At the HSE06 level, a neutral Co vacancy (site 2 of 3) in RuCo7Si8 (R3) (32-atom cell) shows a density of states within about 0.4 eV of the Fermi level of 0.263 states/eV per atom.
According to TM, the PdSeY<sub>2</sub> (11-20) surface (R-3m) (3.9 Å thick film) (remark: doubtful: it includes the strain energy of another functional's geometry) has a surface energy of 1.12 J/m2.
At the HSE12 level, the (101) surface of α-CuAlBr4 (P-42c) (5.0 Å film) shows an electron affinity of 2.56 eV.
At the optPBE-vdW level, C substituting for Si in Ti5Si3 (P63/mcm) (16.7% C) shows a density of states within about 0.4 eV of the Fermi level of 0.747 states/eV per atom.
According to HISS+SOC, the O<sub>6</sub>SnSrTe (11-20) surface (P312) (8.0 Å thick film) (remark: doubtful: it includes the strain energy of another functional's geometry) has a surface energy of 1.39 J/m2.
According to MS-B86bl, CrNiPt<sub>6</sub> (P4/mmm) has a density of states within about 0.4 eV of the Fermi level of 1.087 states/eV per atom, a spin polarisation near the Fermi level of 10.71 % and a largest spin moment on one atom of 2.711 μB.
At the HISS level, the AlO<sub>3</sub>V (100) surface (P2<sub>1</sub>/m) (14.7 Å thick film) (remark: not the ground state) shows a computed band gap of 3.77 eV.
At the TPSS level, La<sub>4</sub>Mg<sub>4</sub>N<sub>4</sub>O<sub>3</sub>S (Cm) shows a computed band gap of 0.87 eV.
At the PBEsol level, In<sub>6</sub>La (P4/nbm) shows an elastic constant C44 of 31.45 GPa, a Poisson's ratio (Hill average) of 0.277, a longitudinal speed of sound in a polycrystal of 3.466 km/s, a transverse speed of sound in a polycrystal of 1.926 km/s and an elastic Debye temperature of 213.7 K.
At the PBEsol+DMFT level, AlB2-type B<sub>2</sub>V (P6/mmm) shows a largest lasting moment of a d shell in the paramagnet of 0.141 μB and a largest instantaneous moment of a d shell of 1.758 μB.
According to r2SCAN+D3(BJ), Cl substituting for S in Zr2PS2 (R-3m) (1 in 14) has a density of states within about 0.4 eV of the Fermi level of 0.325 states/eV per atom.
At the LDA level, Ge substituting for Al in Sc9ZrAl2 (P4/mmm) (1 in 4) shows a density of states within about 0.4 eV of the Fermi level of 1.362 states/eV per atom.
At the r²SCAN level, a neutral Ga vacancy (5-fold site) in Ba2AuGa3Ge4 (P-4m2) (30-atom cell, from the pure elements) shows a defect formation energy of 1.13 eV.
At the PBEsol level, Al<sub>Y</sub><sup>0</sup> in Al<sub>2</sub>CuYZn (I4mm) (25 atoms per supercell, pure elements as reference) shows a defect formation energy of 3.09 eV.
According to HISS, the Ge<sub>2</sub>Si<sub>5</sub> (001) surface (C2/m) (H-terminated 17.6 Å slab) has an ionization energy of 5.02 eV.
At the r²SCAN level, Cu<sub>4</sub>PdY<sub>5</sub> (P4/mmm) shows a density of states within about 0.2 eV of the Fermi level of 0.593 states/eV per atom.